Calculated properties

DD-PBE0 on HSE06 geometries predicts that the complex formed by a N substitutional on O and a Si substitutional on Zr in monoclinic ZrO2 (charge +2, spin 1/2, on the O site with 3 Zr at a mean 2.09 Å, about C1 symmetry, nucleus: Zr with 7 O at 2.04 to 2.33 Å, 4.4 Å from the atom with the most spin) has a ⁹¹Zr quadrupole coupling constant CQ of -34.0 MHz and a N↑ − N↓ in the atom's Voronoi cell of 0.004 electrons.
HSE06 gives the complex formed by a W substitutional on Hf and an O vacancy in HfZrO4 in Pc, No. 7 (polar orthorhombic phase, Hf and Zr in alternate (001) planes, charge 0, spin 1, on the O site with 2 Hf and 2 Zr at a mean 2.19 Å, about C1 symmetry, nucleus: Zr with 6 O at 2.07 to 2.21 Å, 3.33 Å from the atom with the most spin) (remark: not checked against measurements) a ⁹¹Zr quadrupole coupling constant CQ of -44.4 MHz and a nuclear quadrupole coupling asymmetry η of 0.26.